GaAs [F-43m], Ge on As's site at the intrinsic stacking fault on (111), charge -1, relative to its site in the bulk on the polar fault's lower-energy side / r2SCAN (VASP) (remark: not checked against measurements; uncertain by about 0.005 eV from the potential step across the fault) / relative energy of the site in a hexagonally stacked layer 0.4 Å from the fault centre towards the anion-terminated face 0.020 eV / site energy ΔE in a hexagonal (h) stacking environment, 2.9 Å from the centre of the planar defect towards the cation-terminated face 0.013 eV / relative defect energy ΔE at a cubic (k) site 3.7 Å from the fault mid-plane towards the anion-polar face 0.008 eV / relative defect energy ΔE at a cubic (k) site 10.2 Å from the fault mid-plane towards the anion-polar face 0.000 eV
a-In-Zn-O (cation ratio In:Zn = 5:1), O atom (neighbours Zn at 1.98 Å (which has 4 O), In at 2.09 Å (6 O), In at 2.14 Å (4 O), In at 2.58 Å (5 O); 3.72 Å from the defect) at an O vacancy holding two H (charge 0; as two H on metals; the missing O was bonded to 4 In and 1 Zn; nearest metals Zn at 1.7 Å, In at 2.4 Å, In at 2.6 Å, In at 2.7 Å and In at 2.7 Å) / LAK ΔSCF on r2SCAN geometries (remark: not checked against measurements; a learned potential made the glass) / ΔBE(O 1s) relative to the O mean in the defect-free film 0.02 eV
F on O's site in amorphous In-Ga-Zn oxide (In:Ga:Zn = 1:1:2), at an O site originally bonded to Ga at 1.86 Å, Ga at 1.88 Å, Zn at 1.99 Å, Fermi level at the conduction band minimum, against ½F2 and ½O2 / DFT-r2SCAN (remark: a learned potential made the glass; not checked against measurements; one site in one model; the ion has left its site, so it's more like an interstitial near a neutral vacancy; includes a lasting rearrangement of the glass) / defect formation energy, q = -1 0.49 eV
ZnO (zinc oxide), ($\mathrm{Va_{Zn}}$ + $\mathrm{Cu_{Zn}}$) complex, charge -2, spin 1/2, about Cs symmetry, nucleus: Zn with 4 O at 1.88 to 2.01 Å, 3.16 Å from the atom with the most spin, mean of 2 alike / DD-PBE0 on HSE06 geometries (remark: the isotropic part lacks core polarization) / isotropic hyperfine coupling constant of ⁶⁷Zn -3.23 MHz / ⁶⁷Zn dipolar hyperfine coupling T (A∥ = a$_{iso}$ + 2T) -0.40 MHz
Al/Ir-terminated IrAl(110) with adsorbed Ir(CH$_{2}$CHCH$_{2}$)(CO)$_{3}$ / detailed balance with unit sticking on rev-vdW-DF2 (remark: this method missed its lab check on binding energies; some starts fell apart, so it may be short-lived) / log10 k$_{des}$ (s⁻¹) at 200 °C -17.9 / log10 k$_{des}$ (s⁻¹) at 300 °C -11.3 / log10 k$_{des}$ (s⁻¹) at 400 °C -6.7
β-silicon nitride, ($\mathrm{P_{Si}}$ + $\mathrm{C_{N}}$) complex, charge 0, on the N site with 3 Si at 1.73 to 1.74 Å, atom: N with 1 P at 1.69 Å and 2 Si at 1.76 to 1.78 Å, 1.7 Å from the defect / DFT-r2SCAN / ground-state partial charge on nitrogen from Bader analysis -2.24 e / defect-induced change in the Bader charge on nitrogen 0.07 e
gaseous WOCl3⁺, cation of: trichlorooxotungsten / ωB97M-V//ωB97X-D3(BJ) / ground state multiplicity M 1
Y$_{3}$Os [Pnma], r2SCAN cell and atomic positions, with b > a > c / LAK + Boltzmann transport with a constant mean free path (remark: the same calculation in r2SCAN missed its lab check) / Hall carrier density at 295 K from the absolute value of the average Hall coefficient 1.27 ×10²² cm⁻³ / Hall mobility at 295 K divided by the mean free path in nm 1.49 cm² V⁻¹ s⁻¹
gas-phase dissociative electron attachment e⁻ + AlH(OMe)2 → AlH(OMe) + OCH3⁻ / ωB97M-V//ωB97X-D3(BJ) (remark: not checked against measurements) / 0 K thermochemical limit for the reaction 3.48 eV
GeSi3 [P-4m2], Rh on Ge's site, an ordered alloy / DD-RSH-CAM (remark: this method missed its lab check on levels) / PL FWHM (300 K, electron capture, initial charge +1) 0.20 eV
bare (0001) face of Ru, one impact of a neutral 5 eV H atom, normal incidence, aimed 0.1 Å from the topmost Ru atom, impact parameters 0.10 Å to top-layer Ru and 1.48 Å to Ru lying 2.0 Å below the top, slab temperature 0 K / r2SCAN molecular dynamics (remark: the error in the total energy is over a tenth of the energy lost; one trajectory, not a mean; leaves out the loss to the electrons, which may be larger) / final kinetic energy of the remaining atoms after 74 fs 0.09 eV / potential energy change at the end of the simulation (74 fs) 0.09 eV / energy extracted by the damping forces emulating the rest of the solid over the whole 74 fs run 0.00 eV
antipolar Pbca phase of ZrO$_{2}$ with 6.25% Ce substitution on the cation sublattice, in-plane lattice fixed to the polar phase's (001) plane at -2% biaxial strain, most stable orientation of this phase, one Zr$_{30}$Ce$_{2}$O$_{64}$ special quasirandom structure / DFT (LDA) (remark: not checked against measurements) / minimum pseudocubic lattice parameter 4.942 Å / b$_{pc}$ (a$_{pc}$ ≤ b$_{pc}$ ≤ c$_{pc}$) 5.124 Å / longest cell edge in the pseudocubic setting 5.235 Å
low-density a-InGaZnO$_{4}$ model with ρ = 4.75 g·cm⁻³, Ga atom (neighbours O at 1.82, 1.82, 1.85 and 1.90 Å; nearest metal Zn at 3.25 Å; 3.27 Å from the defect) at interstitial H (charge +1; as a hydroxyl; nearest metals Ga at 2.5 Å, Ga at 2.7 Å, In at 2.8 Å, Ga at 3.3 Å and Ga at 3.9 Å) / HSE06 on r2SCAN geometries (remark: such values missed their lab check; a learned potential made the glass; includes a lasting rearrangement of the glass) / ⁷¹Ga quadrupole coupling C_Q (eQV_zz/h) 13.8 MHz / quadrupole asymmetry parameter η 0.64
clean Si(001)-2×1, band of the Ge-Si stretch of SiH2 bonded to Ge and Si (mixed with the motion of the slab's own bonds; one mode per cell) at the reacting site after the step Si2H6(g) → Si2H5* + H* (at the two atoms of one dimer (bare Si and bare Ge)), 2.4 nm² cell / rev-vdW-DF2 (remark: the product may have lower forms) / average length of the bonds undergoing the stretching vibration 2.397 Å
gas-phase reaction cyclo[CH(CH3)CH2CH2CH2CH2] → cyclo[CH2CH2CH2CH2CH] + CH3 / a collision-limit estimate on ωB97M(2)//PBE0-D3(BJ) with Lindemann falloff (remark: not checked against measurements) / log k upper limit (base 10, k in s⁻¹) at 300 °C and 100 Pa N$_{2}$ -14.3
monoclinic zirconia, $\mathrm{Va_{O}}$, charge -1, spin 1/2, on the O site with 4 Zr at a mean 2.21 Å, about C1 symmetry, nucleus: Zr with 6 O at 2.07 to 2.26 Å, 3.43 Å from the atom with the most spin / PBEsol on HSE06 geometries (remark: hardly checked against measurements for such a metal; the orbital term is left out, and may be large; the isotropic part lacks core polarization) / ⁹¹Zr dipolar hyperfine term T (A∥ = a$_{iso}$ + 2T) -3.45 MHz